Simulation summary

SnGe (F-43m); GFN1-xTB (tight binding); G_Hill 22.66 GPa; aggregate Young's modulus Y (VRH) 60.90 GPa; relative total energy (P3m1 phase taken as zero) -50.60 meV/atom; isotropic Poisson ratio (VRH) 0.344; Vickers hardness (empirical model) 3.422 GPa; polycrystalline P-wave velocity 4.117 km s⁻¹